First-principles data

* Na₂LiF₃ (P-3m1, trigonal): DFT (PBEsol) density 2.79 g/cm³
* Na₅TaO₅ (C2/c, monoclinic): DFT (r2SCAN) density 4.09 g/cm³, energy above competing phases -1 meV/atom, cohesive energy 4.71 eV/atom
* half-Heusler MgNiSb (F-43m): DFT (r2SCAN) density 6.19 g/cm³, energy above competing phases -50 meV/atom, cohesive energy 3.41 eV/atom, states at Fermi level 0.48 per eV per atom
* half-Heusler ScNiBi: r2SCAN+rVV10 density 8.78 g/cm³, energy above competing phases -143 meV/atom, cohesive energy 4.60 eV/atom
* Tl₂Cu₂ZrS₄ (C2/m, monoclinic): DFT (r2SCAN) density 6.56 g/cm³, energy above competing phases 3 meV/atom, cohesive energy 4.18 eV/atom
* BaPtGa (P213): DFT (r2SCAN) density 8.23 g/cm³, energy above competing phases -93 meV/atom, cohesive energy 4.44 eV/atom, states at Fermi level 0.62 per eV per atom
* Na₅AgGe₂S₇ (C2/c, monoclinic): DFT (r2SCAN) density 2.92 g/cm³, energy above competing phases -5 meV/atom, cohesive energy 3.41 eV/atom [measured: Na5AgGe2S7 (monoclinic): density = 2.912 g/cm³ (calculated from lattice parameters)]
* CaInGa (P63mc): DFT (r2SCAN) density 5.19 g/cm³, cohesive energy 3.02 eV/atom, states at Fermi level 0.101 per eV per atom
* Lu2ZrS (R-3m): DFT (r2SCAN) density 8.33 g/cm³, cohesive energy 5.30 eV/atom, states at Fermi level 0.874 per eV per atom
* Ra7BaPt (I4mm): DFT (r2SCAN) density 5.38 g/cm³, energy above competing phases 6 meV/atom, cohesive energy 2.24 eV/atom, states at Fermi level 0.53 per eV per atom
* Cs₂Lu₃Zn₅Ge₅ (P3m1, trigonal): DFT (r2SCAN) density 6.87 g/cm³, energy above competing phases 40 meV/atom, cohesive energy 3.19 eV/atom, states at Fermi level 0.28 per eV per atom
* Ba2Cu2HgO4 (C2/m): DFT (r2SCAN) density 6.51 g/cm³, energy above competing phases 107 meV/atom, cohesive energy 4.18 eV/atom
* NaSb (P4/mmm, tetragonal): r2SCAN+rVV10 density 4.76 g/cm³, cohesive energy 2.37 eV/atom, states at Fermi level 0.285 per eV per atom [measured: NaSb (monoclinic, P21/c): density = 4.03 g/cm³ (calculated from crystal structure)]
* Sr₂RuIr₃ (R-3m, rhombohedral): DFT (r2SCAN) density 12.33 g/cm³, cohesive energy 5.39 eV/atom, states at Fermi level 0.76 per eV per atom
* Sr(SCN)2 (Immm): DFT (r2SCAN) density 2.32 g/cm³, cohesive energy 5.16 eV/atom
* La₃InS₆ (Pnn2, orthorhombic): DFT (r2SCAN) density 4.93 g/cm³, cohesive energy 5.29 eV/atom [measured: La3InS6 (La3InS6 type, P21212): density = 5.2 g/cm³ (single crystal, directly measured density)]
* Sc₂AsS (R-3m, rhombohedral): DFT (r2SCAN) density 4.26 g/cm³, energy above competing phases 7 meV/atom, states at Fermi level 0.38 per eV per atom
* AuIrTe₄ (P2/m, monoclinic): r2SCAN+D4 density 9.31 g/cm³, energy above competing phases -26 meV/atom, states at Fermi level 0.13 per eV per atom
* AgNbO₃ (P4mm, tetragonal): vdW-DF-cx density 6.62 g/cm³, energy above competing phases 50 meV/atom [measured: AgNbO3 (phase not stated): density = 6.8 g/cm³ (theoretical (X-ray) density)]
* PtTe (R-3m): vdW-DF-cx density 11.81 g/cm³, energy above competing phases 2 meV/atom, states at Fermi level 0.50 per eV per atom
* Na₂ZnGe₅ (I-42d, tetragonal): DFT (r2SCAN) density 4.76 g/cm³, energy above competing phases -17 meV/atom, cohesive energy 3.01 eV/atom
* La₃Sn (Pm-3m, cubic): DFT (r2SCAN) density 6.91 g/cm³, energy above competing phases -1 meV/atom, cohesive energy 4.32 eV/atom, states at Fermi level 1.24 per eV per atom
* MgAg₂Cd (Fm-3m, cubic): DFT (r2SCAN) density 8.00 g/cm³, energy above competing phases -9 meV/atom, cohesive energy 2.28 eV/atom, states at Fermi level 0.26 per eV per atom
* Li6GeSi (Imma): DFT (r2SCAN) density 1.97 g/cm³, energy above competing phases 55 meV/atom, cohesive energy 2.53 eV/atom, states at Fermi level 0.20 per eV per atom
* ScI₃Cl₂ (C2/m, monoclinic): r2SCAN+rVV10 density 3.57 g/cm³, energy above competing phases 102 meV/atom, cohesive energy 3.20 eV/atom
* Tl3V5O14 (P31m): DFT (PBEsol) density 5.09 g/cm³
* La₄NTe₄ (P-43m, cubic): r2SCAN+rVV10 density 6.43 g/cm³, energy above competing phases 44 meV/atom, cohesive energy 5.38 eV/atom, states at Fermi level 0.24 per eV per atom
* Cu₂GeS₃ (Cmc2₁, orthorhombic): DFT (r2SCAN) density 4.48 g/cm³, energy above competing phases 16 meV/atom, cohesive energy 3.82 eV/atom [measured: Cu2GeS3 (α, tetragonal): density = 4.43 g/cm³ (calculated from X-ray cell)]
* Pt₃Pb₂Se₂ (Pmmn, orthorhombic): r2SCAN+rVV10 density 12.34 g/cm³, energy above competing phases -1 meV/atom, cohesive energy 4.68 eV/atom, states at Fermi level 0.20 per eV per atom
* CrSCl (Pmmn, orthorhombic): r2SCAN+rVV10 density 3.32 g/cm³, energy above competing phases 0 meV/atom, cohesive energy 4.01 eV/atom
* NbAg₄S₂ (P321, trigonal): r2SCAN+rVV10 density 8.00 g/cm³, energy above competing phases 21 meV/atom, cohesive energy 4.18 eV/atom, states at Fermi level 0.27 per eV per atom
* BaHAsO3 (P21/m): DFT (r2SCAN) density 4.82 g/cm³, energy above competing phases 57 meV/atom, cohesive energy 4.59 eV/atom